[G0W0 from r2SCAN (with r2SCAN's spin-orbit coupling added)] Na2MoO4 (Fd-3m): calculated difference between the direct and fundamental band gaps (G0W0+SOC) = 0.02 eV
[G0W0 from r2SCAN (with r2SCAN's spin-orbit coupling added)] silver sulphide (Cmcm): calculated difference between the direct and fundamental band gaps (G0W0+SOC) = 0.14 eV
[G0W0 from r2SCAN (with r2SCAN's spin-orbit coupling added)] Ba2GeAs2 (P21/c): calculated difference between the direct and fundamental band gaps (G0W0+SOC) = 0.24 eV
[G0W0 from r2SCAN (with r2SCAN's spin-orbit coupling added)] chalcopyrite-type zinc germanium phosphide: calculated difference between the direct and fundamental band gaps (G0W0+SOC) = 0.11 eV
[G0W0 from r2SCAN (with r2SCAN's spin-orbit coupling added)] Cs2GeTe4 (Pnma): calculated difference between the direct and fundamental band gaps (G0W0+SOC) = 0.03 eV
[G0W0 from r2SCAN (with r2SCAN's spin-orbit coupling added)] GaCd2AgS4 (Pmn21): calculated difference between the direct and fundamental band gaps (G0W0+SOC) = 0.00 eV
[G0W0 from r2SCAN (with r2SCAN's spin-orbit coupling added)] SnTi2O6 (P42/mnm): calculated difference between the direct and fundamental band gaps (G0W0+SOC) = 0.00 eV
[G0W0 from r2SCAN (with r2SCAN's spin-orbit coupling added)] SnTiO4 (P-421m): calculated difference between the direct and fundamental band gaps (G0W0+SOC) = 0.00 eV
[G0W0 from r2SCAN (with r2SCAN's spin-orbit coupling added)] La2Te2S (Pnma): calculated difference between the direct and fundamental band gaps (G0W0+SOC) = 0.00 eV
[G0W0 from r2SCAN (with r2SCAN's spin-orbit coupling added)] ordered AgGaTe0.5Se1.5 (C2): calculated difference between the direct and fundamental band gaps (G0W0+SOC) = 0.00 eV
[G0W0 from r2SCAN (with r2SCAN's spin-orbit coupling added)] GaZnAgS3 (Cm): calculated difference between the direct and fundamental band gaps (G0W0+SOC) = 0.04 eV
[G0W0 from r2SCAN (with r2SCAN's spin-orbit coupling added)] scheelite strontium tungstate: calculated difference between the direct and fundamental band gaps (G0W0+SOC) = 0.00 eV